Sr2MgTaO6 in Fm-3m was studied in r²SCAN, where its avg. Bader vol. (Sr) equals 16.4 Å^3, its avg. Bader vol. (Mg) equals 4.3 Å^3, its avg. Bader vol. (Ta) equals 8.6 Å^3 and its avg. Bader vol. (O) equals 13.8 Å^3. Ba2Au3InSn4 in P-4m2 was studied in r²SCAN, where its avg. Bader vol. (Ba) equals 27.6 Å^3, its avg. Bader vol. (Au) equals 28.8 Å^3, its avg. Bader vol. (In) equals 24.9 Å^3 and its avg. Bader vol. (Sn) equals 26.0 Å^3. TlYbS2 in R-3m was studied in r²SCAN, where its avg. Bader vol. (Tl) equals 29.0 Å^3, its avg. Bader vol. (Yb) equals 14.6 Å^3 and its avg. Bader vol. (S) equals 28.8 Å^3. KBa2ReO6 in P21/c was studied in r²SCAN, where its avg. Bader vol. (K) equals 16.8 Å^3, its avg. Bader vol. (Ba) equals 24.4 Å^3, its avg. Bader vol. (Re) equals 8.5 Å^3 and its avg. Bader vol. (O) equals 14.8 Å^3. Within r²SCAN, Ru2Rh in Cm is found to have an avg. Bader vol. (Ru) of 13.5 Å^3 and an avg. Bader vol. (Rh) of 13.7 Å^3. La6SiTe5 in C2/m was studied in r2SCAN+rVV10, where its avg. Bader vol. (La) equals 24.7 Å^3, its avg. Bader vol. (Si) equals 37.4 Å^3 and its avg. Bader vol. (Te) equals 42.9 Å^3. Hf2TiN2 in C2/m was studied in r²SCAN, where its avg. Bader vol. (Hf) equals 14.1 Å^3, its avg. Bader vol. (Ti) equals 13.2 Å^3 and its avg. Bader vol. (N) equals 11.9 Å^3. Within r²SCAN, Cs2KMg2F7 in I4/mmm is found to have an avg. Bader vol. (Cs) of 31.8 Å^3, an avg. Bader vol. (K) of 17.4 Å^3, an avg. Bader vol. (Mg) of 4.6 Å^3 and an avg. Bader vol. (F) of 14.4 Å^3.